Calculations on S substituting for P (site 2 of 2) in Ga3P2As in P3m1 (1 in 8) with PET-OMat-S (machine-learned potential) yield an energy of substitution of 0.08 eV.

Calculations on a Ba_Sr center in tetragonal ordered Sr0.5Ca0.5TiO3 in I-42m, no. 121 (1 out of 4) with DFT (PBE) (remark: doubtful) yield an energy of substitution of 0.52 eV.

With LAK, we obtain for F substituting for O (next to 2 Zr) in HfZrO4 in P-4m2 (1 in 16) (remark: doubtful: it includes the strain energy of another functional's geometry) an energy of substitution of 1.91 eV.

Calculations on a Ta_W center in orthorhombic IrO5W in Amm2, no. 38 (1 out of 4) with DFT (PBE) yield an energy of substitution of -2.42 eV.

Calculations on Ge substituting for Ru in LaSc2RuO6 in R3 (1 in 4) with r2SCAN meta-GGA (remark: doubtful: it includes the strain energy of another functional's geometry) yield an energy of substitution of -2.29 eV.

With DFT (PBEsol), we obtain for As substituting for C in Ti3C2F in P-4m2 (1 in 8) an energy of substitution of 0.42 eV.

Calculations on an Al_Sn center in monoclinic HfO6SnSr2 in C2/m, no. 12 (1 out of 4) with SevenNet-l3i5 (machine-learned potential) yield an energy of substitution of -1.79 eV.

With SevenNet-0 (machine-learned potential), we obtain for an As_Te center (site 2 of 3) in trigonal ordered MoS0.5Te1.5 in P3m1, no. 156 (1 out of 12) (remark: doubtful: it includes the strain energy of another functional's geometry) an energy of substitution of 0.07 eV.

Calculations on a Ti_In center in InN (1 out of 18) with r2SCAN meta-GGA yield an energy of substitution of -3.10 eV.

With DFT (PBEsol), we obtain for a Te_As center (next to 4 Ga) in rhombohedral ordered In0.5Ga0.5P0.5As0.5 in R3m, no. 160 (1 out of 8) (remark: doubtful) an energy of substitution of 0.56 eV.

Calculations on O substituting for P (site 2 of 4) in B2Al3P4As in R3m (1 in 16) with MACE-MPA-0 (machine-learned potential) yield an energy of substitution of -3.59 eV.

With DFT (PBEsol), we obtain for a Se_Te center in vacancy-ordered double perovskite Cs2I6Te (1 out of 4) an energy of substitution of 0.76 eV.

Calculations on a Ge_P center (site 1 of 5) in trigonal AsGa6P5 in P3m1, no. 156 (1 out of 15) with DFT (PBEsol) yield an energy of substitution of 1.50 eV.

With MACE-MPA-0 (machine-learned potential), we obtain for a Sn_Al center (site 2 of 3) in trigonal Al3Ga3PSb5 in P3m1, no. 156 (1 out of 9) an energy of substitution of 0.66 eV.

Calculations on As substituting for Te in a sheet of Sc2Se2Te (1 in 7) with PET-OMat-S (machine-learned potential) yield an energy of substitution of 0.70 eV.

With MACE-MPA-0+D3(BJ) (machine-learned potential), we obtain for Sb substituting for Se (site 2 of 4) in MoWSe4 in P-3m1 (1 in 24) an energy of substitution of 1.77 eV.

Calculations on S substituting for Cl in a sheet of ZrNCl (1 in 8) with MACE-MPA-0 (machine-learned potential) yield an energy of substitution of 1.88 eV.

Calculations on a Se_Te center (site 1 of 8) in monoclinic ordered W0.25Mo0.75Te2 in Pm, no. 6 (1 out of 16) with vdW-DF2 (remark: doubtful: it includes the strain energy of another functional's geometry) yield an energy of substitution of -0.71 eV.

With PET-MAD-S 1.6 (machine-learned potential), we obtain for a Sn_Sb center (next to 3 Al and 1 In) in rhombohedral ordered In0.5Al0.5Sb in R3m, no. 160 (1 out of 14) an energy of substitution of 0.99 eV.

Calculations on a Hf_Ta center in orthorhombic Al2TaTi in Pmmm, no. 47 (1 out of 8) with PET-MAD-S 1.6 (machine-learned potential) yield an energy of substitution of -0.21 eV.

With r2SCAN meta-GGA, we obtain for a Sb_Si center in trigonal ordered Sn0.25Ge0.625Si0.125 in P3m1, no. 156 (1 out of 4) (remark: doubtful) an energy of substitution of 0.30 eV.

Calculations on Sn substituting for Al (12-fold site) in La3Al11 in C2/m (1 in 22) with SCAN (remark: doubtful: it includes the strain energy of another functional's geometry) yield an energy of substitution of -0.01 eV.

Calculations on an Al_Si center (site 2 of 3) in trigonal C2PbSi in P3m1, no. 156 (1 out of 9) with DFT (PBEsol) yield an energy of substitution of 0.17 eV.

With PET-OMat-S (machine-learned potential), we obtain for an In_Si center in rhombohedral HgN2Si in R3m, no. 160 (1 out of 7) an energy of substitution of 1.27 eV.

With PBE+D3, we obtain for a Sb_S center in demicheleite-(Cl) (BiClS) (1 out of 8) (remark: doubtful: it includes the strain energy of another functional's geometry) an energy of substitution of 1.99 eV.

Calculations on a Nb_Zr center in orthorhombic O2Zr in Ccce, no. 68 ((110)-oriented, in-plane biaxial strain of +2%, 1 of 8 sites doped) with DFT-LDA (remark: doubtful: it includes the strain energy of another functional's geometry) yield an energy of substitution of 3.55 eV.

With DFT-LDA, we obtain for a Zn_Sb center in trigonal I3Sb (1 out of 8) (remark: doubtful: it includes the strain energy of another functional's geometry) an energy of substitution of 0.48 eV.

Calculations on a Cd_In center (site 1 of 6) in trigonal As3In6PSb2 in P3m1, no. 156 (1 out of 18) with AM05 (remark: doubtful: it includes the strain energy of another functional's geometry) yield an energy of substitution of 0.50 eV.

With r2SCAN+SOC, we obtain for a Mo_Nb center (site 2 of 3) in rhombohedral C3Nb3Ta in R3m, no. 160 (ε_biaxial = +1.5%, strain plane (0001) in the ordered-cell basis, doping level 1/12) (remark: doubtful: it includes the strain energy of another functional's geometry) an energy of substitution of 0.59 eV.

With MACE-MPA-0 (machine-learned potential), we obtain for a Sn_Al center in tetragonal Al2Ru in P4/mmm, no. 123 (1 out of 16) an energy of substitution of 0.99 eV.

With DFT (PBEsol), we obtain for a P_Sb center in rhombohedral ordered AlAs0.5Sb0.5 in R3m, no. 160 (1 out of 7) an energy of substitution of -1.03 eV.

With rev-vdW-DF2, we obtain for As substituting for Se in Mo2SeTe3 in P3m1 (1 in 4) an energy of substitution of 1.09 eV.